We ran r²SCAN+rVV10 on ThCsSe2F in P21/m, monoclinic and found that its m_e* is 1.20 mₑ.

When MnCr4Nb5 in P4/mmm, tetragonal is calculated with DFT (r2SCAN), the ε″ (interband, 0.5 eV) is 22, the ε″ (interband, 0.75 eV) is 14, the ε″ (interband, 1 eV) is 16, the ε″ (interband, 1.25 eV) is 21, the ε″ (interband, 1.5 eV) is 24 and the ε″ (interband, 2 eV) is 31.

When C11H11Br2N2Sb in P21/m, monoclinic is calculated with r²SCAN+rVV10, the magnitude of e²qQ/h at the Sb site is 907 MHz, the maximum antimony nuclear quadrupole resonance (NQR) frequency is 272 MHz, the V_zz(Br) is 21.0 ×10²¹ V/m², the electric field gradient asymmetry η at the bromine nucleus is 0.21, the magnitude of e²qQ/h at the Br site is 157 MHz and the maximum bromine nuclear quadrupole resonance (NQR) frequency is 79.0 MHz.

When VS in P-6m2, hexagonal is calculated with DFT (r2SCAN) (remark: metallic, and in good metals electrons carry most of the heat), the carrier thermal conductivity at 300 K according to the Wiedemann–Franz law is 45 W/(m·K), the K/μ is 1.10, the v_l is 7.54 km s⁻¹, the sound velocity v_T (shear mode) is 4.84 km s⁻¹, the Debye sound velocity v_D is 5.32 km s⁻¹, the characteristic Debye temperature Θ is 668 K and the minimum lattice thermal conductivity is 1.7 W/(m·K).

When Pt3PdCa2Ge4 in P-4m2, tetragonal is calculated with DFT (r2SCAN), the optical absorption per unit volume of a small spherical particle in water between 400 and 700 nm is 31 μm²/μm³ and the optical absorption per unit volume of a small spherical particle in water between 700 and 1350 nm is 4.2 μm²/μm³.

We ran hybrid DFT (HSE06) on Be2Si2AsP3 in C2 and found that its computed smallest direct gap is 1.79 eV and its computed E_g^SOC is 1.64 eV.

We ran DFT (r2SCAN) on Sn2InSc2 in P4/mbm, tetragonal and found that its R(450 nm) is 55 %, its R(550 nm) is 59 %, its R(633 nm) is 55 % and its R(650 nm) is 55 %.

We ran r²SCAN+rVV10 on UH4I5 in I4, tetragonal and found that its mean Bader effective charge Q_B of U is 1.96 e, its mean Bader effective charge Q_B of H is -0.01 e and its mean Bader effective charge Q_B of I is -0.39 e.

We ran DFT (r2SCAN) on Ga2CuAgSe4 in I-4, tetragonal and found that its average atomic basin volume of silver from Bader analysis is 22.8 Å³, its average atomic basin volume of copper from Bader analysis is 15.7 Å³, its average atomic basin volume of gallium from Bader analysis is 14.9 Å³ and its average atomic basin volume of selenium from Bader analysis is 29.6 Å³.

We ran DFT (r2SCAN) on Mn2LuGe2 in I4/mmm, tetragonal and found that its magnitude of e²qQ/h at the Mn site is 7.39 MHz, its maximum manganese nuclear quadrupole resonance (NQR) frequency is 1.96 MHz, its V_zz(Ge) is 5.86 ×10²¹ V/m², its electric field gradient asymmetry η at the germanium nucleus is 0.11, its magnitude of e²qQ/h at the Ge site is 27.8 MHz and its maximum germanium nuclear quadrupole resonance (NQR) frequency is 4.63 MHz.

We ran r²SCAN+rVV10 shifted to the HSE06 gap on C2H6Cl3O2Ta in P-1, triclinic and found that its RI at 589 nm (vibration direction 23° from b) is 1.79, its refractive index (589 nm, 10° from c) is 1.86 and its principal refractive index at 589 nm (15° from a) is 1.93.

When Ga2IrEu in Cmcm, orthorhombic is calculated with DFT (r2SCAN), the V_zz(Eu) is -13.7 ×10²¹ V/m², the electric field gradient asymmetry η at the europium nucleus is 0.79, the magnitude of e²qQ/h at the Eu site is 298 MHz, the maximum europium nuclear quadrupole resonance (NQR) frequency is 81.7 MHz, the V_zz(Ga) is 7.57 ×10²¹ V/m² and the electric field gradient asymmetry η at the gallium nucleus is 0.04.